{"formula": "Bi4Sb4Te3Se3", "sg": "Cm, no. 8", "xc": "DFT (PBE)", "energy of mixing from Bi8Te3Se3 and Sb8Te3Se3 in the C2/m structure [meV/atom]": 2.635}